First-principles data

Cs₂Hg₃Ti₂S₈ (space group P-1) was studied in HSE12s (remark: doubtful), where its harmonic mean of the directional hole effective masses equals 3.048 m_0.

Within DFT-PBEsol, Li₂TlPBr₆ (space group R-3) is found to have a harmonic mean of the directional hole effective masses of 0.465 m_0, a GH of 9.22 GPa, a Hill Young's modulus EH of 23.28 GPa, an elastic constant C11 of 36.33 GPa and an elastic constant C12 of 10.83 GPa.

Within vdW-DF-C09, Ca₃Nb₂O₈ (space group C2/m) (remark: doubtful: it relaxed to a cell whose proportions differ from the given one's by over 8%) is found to have a harmonic mean of the directional hole effective masses of 2.005 m_0.

Within DFT-PBEsol, Ga₆PAs₅ (space group P3m1) is found to have a harmonic mean of the directional hole effective masses of 0.109 m_0, a GH of 44.27 GPa, a Hill Young's modulus EH of 110.1 GPa, an elastic constant C11 of 136.8 GPa and an elastic constant C12 of 46.37 GPa.

Within DFT-r2SCAN, ordered LiGa₀.₅Al₀.₅SeS (space group C2) (remark: doubtful) is found to have a harmonic mean of the directional hole effective masses of 1.246 m_0.

Cs₂TaOCl₅ (space group I4mm) was studied in DFT-PBEsol, where its harmonic mean of the directional hole effective masses equals 1.806 m_0.

In2Al3P4As (space group Imm2) was studied in r2SCAN+D3(BJ), where its harmonic mean of the directional hole effective masses equals 0.402 m_0.

ordered LuIn₁.₅Ga₁.₅N₄ (space group P3m1) was studied in DFT-PBEsol, where its harmonic mean of the directional hole effective masses equals 0.365 m_0, its GH equals 55.26 GPa, its Hill Young's modulus EH equals 147.1 GPa, its elastic constant C11 equals 226.2 GPa and its elastic constant C12 equals 100.2 GPa.

Mg2CdHgZnS5 (space group Cm) was studied in r2SCAN+D3(BJ)-ATM (remark: doubtful), where its harmonic mean of the directional hole effective masses equals 0.546 m_0.

Within DFT-r2SCAN, Sr₄CdS₅ (space group I4/mmm) is found to have a harmonic mean of the directional hole effective masses of 0.703 m_0.

ordered In₀.₅Al₀.₅Sb₀.₂₅As₀.₇₅ (space group Cm) was studied in DFT (LDA), where its harmonic mean of the directional hole effective masses equals 0.096 m_0.

HfAuIn (space group F-43m) was studied in DFT-PBEsol, where its harmonic mean of the directional hole effective masses equals 0.539 m_0, its GH equals 57.92 GPa, its Hill Young's modulus EH equals 150.7 GPa, its elastic constant C11 equals 185.8 GPa and its elastic constant C12 equals 96.62 GPa.

Within DFT-PBEsol, BaSnSeO6 (space group P312) (remark: doubtful) is found to have a harmonic mean of the directional hole effective masses of 3.326 m_0.

PbNbNO₂ (space group I4cm) was studied in vdW-DF3-opt1, where its harmonic mean of the directional hole effective masses equals 0.354 m_0.

CsRb2TlCl4 (space group P2/m) was studied in DFT-HSE06 (remark: doubtful), where its harmonic mean of the directional hole effective masses equals 2.451 m_0.

AuGaSe₂ (space group P4₂/m) was studied in DFT-PBEsol, where its harmonic mean of the directional hole effective masses equals 0.618 m_0, its GH equals 5.55 GPa, its Hill Young's modulus EH equals 13.95 GPa, its elastic constant C11 equals 12.89 GPa and its elastic constant C12 equals 2.06 GPa.

Within DFT-r2SCAN, Ba2PdH4 (space group I4/mmm) (remark: doubtful: two programs disagree under PBEsol) is found to have a harmonic mean of the directional hole effective masses of 1.916 m_0.

In₂Al₅As₇ (space group R3m) was studied in DFT-r2SCAN, where its harmonic mean of the directional hole effective masses equals 0.241 m_0.

Ga2Al2N3P (space group Cmm2) was studied in DFT-PBEsol (remark: doubtful: the gap is so narrow that the bands may be inverted), where its harmonic mean of the directional hole effective masses equals 0.327 m_0.

Within DFT-PBEsol, Ga5P4Sb (space group I-4m2) is found to have a harmonic mean of the directional hole effective masses of 0.171 m_0, a GH of 46.42 GPa, a Hill Young's modulus EH of 115.8 GPa, an elastic constant C11 of 148.3 GPa and an elastic constant C12 of 26.71 GPa.

Mg2AlGa3O8 (space group Cm) was studied in WC (remark: doubtful), where its harmonic mean of the directional hole effective masses equals 1.666 m_0.

Cu2InAlO4 (space group P2/m) was studied in vdW-DF-C09, where its harmonic mean of the directional hole effective masses equals 1.178 m_0.

Within DFT-PBEsol, Mg4CdTe5 (space group I-4m2) is found to have a harmonic mean of the directional hole effective masses of 0.374 m_0, a GH of 12.11 GPa, a Hill Young's modulus EH of 32.80 GPa, an elastic constant C11 of 57.55 GPa and an elastic constant C12 of 22.99 GPa.

Within DFT (LDA), In₂Al₅P₃As₄ (space group R3m) is found to have a harmonic mean of the directional hole effective masses of 0.232 m_0.